When Mg substituting for one Mo atom at a depth of 1.4 Å in Mo(100) is calculated with r2SCAN+rVV10 on rescaled rev-vdW-DF2 geometries (remark: the same calculation in rev-vdW-DF2 missed its lab check on pure metals), the E$_{sub}$ (Mg replacing Mo, solid Mg and Mo as references) is 1.15 eV.
When the NiSi(010) slab with one Ge atom substituted at the Si site 5.0 Å below its Ni/Si-terminated surface (axes b < a < c) is calculated with BEEF-vdW on rescaled rev-vdW-DF2 geometries (remark: the same calculation in rev-vdW-DF2 missed its lab check on pure metals), the E$_{sub}$ (Ge replacing Si, solid Ge and Si as references) is 0.53 eV.